r2SCAN with HSE06's shift gives a-Si19.8Al12.6La3.6O64 (remark: a learned potential made the glass) a calculated E_Tauc of 6.60 eV and an index of refraction (n) for 633 nm light of 1.584.

r2SCAN gives a-Si18.8Al11.2B6.2O63.8 (remark: a learned potential made the glass) a zero-frequency dielectric constant of 4.68.

r2SCAN gives amorphous Ca45Mg23Zr20Zn12 (remark: a learned potential made the glass) a mass density of 2.712 g/cc, an average CN of 12.0, an average bond distance of 3.468 Å and an energy of formation ΔE_f of 0.0518 eV per atom.

r2SCAN gives a-AsSeS (atomic ratio As:Se:S = 9:41:50) (remark: a learned potential made the glass) a zero-frequency dielectric constant of 6.10.

r2SCAN with HSE06's shift predicts that a-Zr27.7La9.2O50.4N12.6 (remark: a learned potential made the glass) has a calculated E_Tauc of 3.48 eV and an index of refraction (n) for 633 nm light of 2.316.

r2SCAN predicts that a-Si23.3K12Ba2.4Ge2.4O59.8 (remark: a learned potential made the glass) has a zero-frequency dielectric constant of 5.83.

r2SCAN+rVV10 predicts that amorphous Ge30Te50Se20 (remark: a learned potential made the glass) has a mass density of 5.091 g/cc, a modulus of elasticity in tension of 19.1 GPa, an average CN of 2.61, an average bond distance of 2.584 Å and an energy of formation ΔE_f of -0.0121 eV per atom.

r2SCAN with HSE06's shift predicts that amorphous Ta50La25Nb25 oxide (remark: a learned potential made the glass) has a calculated E_Tauc of 4.47 eV and an index of refraction (n) for 633 nm light of 2.083.

r2SCAN with HSE06's shift gives amorphous Zn67Ge28Al5 oxide (remark: a learned potential made the glass) an index of refraction (n) for 633 nm light of 1.909.

r2SCAN gives a-Ta15.4Ti11.7Zr3.7O69.2 (remark: a learned potential made the glass) a zero-frequency dielectric constant of 21.6.

r2SCAN+rVV10 predicts that a-Ga36.9W1.9O61.2 (remark: a learned potential made the glass) has a mass density of 5.364 g/cc, a modulus of elasticity in tension of 104 GPa, an average number of nearest neighbors per cation of 4.66, an average bond distance of 1.894 Å and an energy of formation ΔE_f of -2.01 eV per atom.

r2SCAN predicts that amorphous Zn52Ge30W12Al6 oxide (remark: a learned potential made the glass) has a zero-frequency dielectric constant of 12.1.

r2SCAN gives a-AsSe (atomic ratio As:Se = 31:69) (remark: a learned potential made the glass) a zero-frequency dielectric constant of 10.6.

r2SCAN with HSE06's shift predicts that a-Zr17.8Bi13.9Ti3.9O64.3 (remark: a learned potential made the glass) has a calculated E_Tauc of 3.72 eV and an index of refraction (n) for 633 nm light of 2.308.

r2SCAN+rVV10 gives a-Si18.7K10.9P7.9O62.5 (remark: a learned potential made the glass) a mass density of 2.361 g/cc, a modulus of elasticity in tension of 35.9 GPa, an average number of nearest neighbors per cation of 4.93, an average bond distance of 2.126 Å and an energy of formation ΔE_f of -2.73 eV per atom.

r2SCAN+rVV10 predicts that amorphous Hf49Ta32Lu19 oxide (remark: a learned potential made the glass) has a mass density of 8.839 g/cc, a modulus of elasticity in tension of 121 GPa, an average number of nearest neighbors per cation of 6.24, an average bond distance of 2.094 Å and an energy of formation ΔE_f of -3.51 eV per atom.

r2SCAN+rVV10 gives a-B18.6Si18.6O57.7N5 (remark: a learned potential made the glass) a mass density of 2.104 g/cc, a modulus of elasticity in tension of 46.5 GPa, an average number of nearest neighbors per cation of 3.46, an average bond distance of 1.521 Å and an energy of formation ΔE_f of -2.59 eV per atom.

r2SCAN predicts that a-Zn38.1Ga9.5O52.4 (remark: a learned potential made the glass) has a zero-frequency dielectric constant of 11.8.

r2SCAN with HSE06's shift gives a-Si29.3Mg13.2O28.7N28.7 (remark: a learned potential made the glass) a calculated E_Tauc of 5.09 eV and an index of refraction (n) for 633 nm light of 1.802.

r2SCAN+rVV10 predicts that a-SnAsSbTe (atomic ratio Sn:As:Sb:Te = 9:50:9:32) (remark: a learned potential made the glass) has a mass density of 5.586 g/cc, a modulus of elasticity in tension of 26.6 GPa, an average CN of 2.84, an average bond distance of 2.696 Å and an energy of formation ΔE_f of 0.0624 eV per atom.

r2SCAN with HSE06's shift predicts that non-crystalline Si–Sb–S (9 at.% Si, 52 at.% Sb and 39 at.% S) (remark: a learned potential made the glass) has an index of refraction (n) for 1550 nm light of 4.022.

r2SCAN+rVV10 gives a-La19.3Al11.9Hf7.3O61.5 (remark: a learned potential made the glass) a mass density of 6.022 g/cc, a modulus of elasticity in tension of 97.1 GPa, an average number of nearest neighbors per cation of 5.93, an average bond distance of 2.259 Å and an energy of formation ΔE_f of -3.60 eV per atom.

r2SCAN with HSE06's shift gives amorphous Si70Ge18B12 oxide (remark: a learned potential made the glass) a calculated E_Tauc of 5.93 eV and an index of refraction (n) for 633 nm light of 1.503.

r2SCAN+rVV10 gives a-Si18.6La14.3Ge2.9O64.3 (remark: a learned potential made the glass) a mass density of 4.265 g/cc, a modulus of elasticity in tension of 75.9 GPa, an average number of nearest neighbors per cation of 5.31, an average bond distance of 2.125 Å and an energy of formation ΔE_f of -3.21 eV per atom.

r2SCAN with HSE06's shift predicts that a-BCN (atomic ratio B:C:N = 18:65:17, ρ = 3.217 g/cm³) (remark: a learned potential made the glass; this method failed a lab check: refractive index) has an index of refraction (n) for 633 nm light of 2.813.

a learned potential predicts that a-Al18.2Si18.2O63.6 has a mass density of 2.465 g/cc, an atomic density (N) of 73.51 atoms/nm³ and a coordination number averaged over all cations of 4.15.

r2SCAN gives a-Zn22.6Ge8W7.7O61.7 (remark: a learned potential made the glass) a zero-frequency dielectric constant of 12.4.

r2SCAN+rVV10 gives a-BCN (atomic ratio B:C:N = 36:47:17, ρ = 2.711 g/cm³) (remark: a learned potential made the glass) a modulus of elasticity in tension of 391 GPa, an average CN of 3.55, an average bond distance of 1.536 Å, an energy of formation ΔE_f of 0.0343 eV per atom and a P of 7.6 GPa.

r2SCAN predicts that a-FeCoSiB (atomic ratio Fe:Co:Si:B = 52:20:5:23) (remark: a learned potential made the glass) has a mass density of 7.333 g/cc, an average CN of 12.0, an average bond distance of 2.434 Å and an energy of formation ΔE_f of -0.0288 eV per atom.

HSE06 predicts that a-GaGeAsS (atomic ratio Ga:Ge:As:S = 14:32:14:40) (remark: a learned potential made the glass) has a calculated E_gap (excl. tail states) of 1.96 eV.

r2SCAN with HSE06's shift gives a-Si25.1Al14.1O39.5N21.3 (remark: a learned potential made the glass) a calculated E_Tauc of 5.36 eV and an index of refraction (n) for 633 nm light of 1.747.

r2SCAN with HSE06's shift predicts that amorphous B42Si33Li25 oxide (remark: a learned potential made the glass) has a calculated E_Tauc of 7.22 eV and an index of refraction (n) for 633 nm light of 1.512.